Simulation summary

RPBE on rescaled r2SCAN geometries predicts that interstitial B (B_i) in VSi2 (P6222, no. 180) (p(B2H6) = p(H2) = 1 bar, assuming no compound formation) (remark: not checked against measurements) has a base-10 logarithm of the solid solubility of boron at 100 °C in atoms per matrix atom of -12.7 and a base-10 logarithm of the solid solubility of boron at 400 °C in atoms per matrix atom of -5.0.